| formula | space group | case | method | remark | result |
|---|---|---|---|---|---|
| Pbcn HfO2 (101) slab in vacuum (8 cation layers) | - | planes indexed using lattice constants 4.9, 5.7, 5.2 Å, after adsorption of 2 H2O on each face of the 41 Å² cell | r2SCAN+rVV10 | not checked against measurements; sensitive to the arrangement of H; the k-mesh can miss a band edge | depth of the bulk conduction band minimum below the mean vacuum level of the two faces 1.73 eV |
| cubic TiRu | #221 | Mg diffusing by the vacancy mechanism, at a Ru lattice site with a paired Ru vacancy, rich limits bounded by the pure elements or by spontaneously forming vacancies, no competing compounds included | r2SCAN meta-GGA | this method missed its lab check; an upper bound; diffusion in real samples may be far faster | E_a for diffusion, equilibrium c_v, Ru-rich 7.12 eV; E_a for diffusion, equilibrium c_v, Ti-rich 5.43 eV |
| α-cristobalite SiO2(101) with 4.9 single silanols per nm² | - | reaction O-H* + O-SiH3* → (O)2SiH2* + H2 (later ligand exchange; following O-H* + SiH3(NiPr2) → O-SiH3* + HNiPr2; the grafted Si is bonded to one O of the surface), 1.63 nm² cell | r2SCAN+rVV10 | - | final-state Si–O bond length (new bond) 1.64 Å |
| Rh(CH2CHCHCH2)Cp adsorbed on Rh(211) precovered with 7.9 NH per nm² | - | supercell area of 1.78 nm² | rev-vdW-DF2 | - | q_ads (Bader) -0.02 e; Δφ on adsorption -0.22 eV; highest harmonic vibrational frequency of the adsorbate 3152 cm^-1 |
| amorphous indium-gallium oxide (1:1 In:Ga) | - | H atom (neighbours Ga at 1.67 Å (which has 3 O), Ga at 1.89 Å (4 O); nearest O at 2.52 and 2.54 Å) at an O vacancy holding one H (charge +1; as H on metal; the missing O was bonded to 3 Ga; nearest metals Ga at 1.7 Å, Ga at 2.0 Å, Ga at 2.3 Å, Ga at 3.3 Å and In at 3.5 Å) | LAK on r2SCAN geometries | such values missed their lab check, which had only other elements; a learned potential made the glass | electric quadrupole coupling constant C_Q of the ²H nucleus 0.074 MHz; η_Q 0.08 |
| cluster of 2 Fe atoms on Ir(111) | - | lowest-energy structure found, unreacted with the surface | r2SCAN+rVV10 | this method missed its lab check | −E_form per atom of the adsorbed cluster, relative to isolated adatoms (positive = stable) 0.01 eV; E_(N−1) + E_1 − E_N (adsorbed clusters and isolated adatom) 0.01 eV; E_form per atom (vs. bulk metal) 0.37 eV; E_b/n relative to isolated gas-phase atoms (positive = bound) 4.52 eV |
| amorphous indium-gallium oxide (1:5 In:Ga) | - | H atom (of a hydroxyl; nearest O at 0.995 and 1.57 Å; its O has Ga at 1.95 Å (which has 4 O), Ga at 2.24 Å (5 O), In at 2.24 Å (6 O)) at interstitial H (charge +1; as a hydroxyl; nearest metals Ga at 2.4 Å, Ga at 2.5 Å, Ga at 2.6 Å, In at 2.8 Å and Ga at 2.8 Å) | HSE06 on r2SCAN geometries | such values missed their lab check, which had only other elements; a learned potential made the glass | electric quadrupole coupling constant C_Q of the ²H nucleus 0.195 MHz; η_Q 0.01 |
| gaseous BBr2(NHMe2) | - | name: dibromo(dimethylamine)boron | ωB97M-V//ωB97X-D3(BJ) | not checked against measurements | adiabatic EA 0.48 eV |